Computed values

| compound | space group | functional | formation energy of a compound per Bi atom by the RPA [eV] |
|---|---|---|---|
| zinc-blende BiGa | - | derived from the RPA on formation and cohesion (on r2SCAN's orbitals) | 0.00 |
| Ti5Bi4 | I4/m | derived from the RPA on formation and cohesion (on r2SCAN's orbitals) | -0.43 |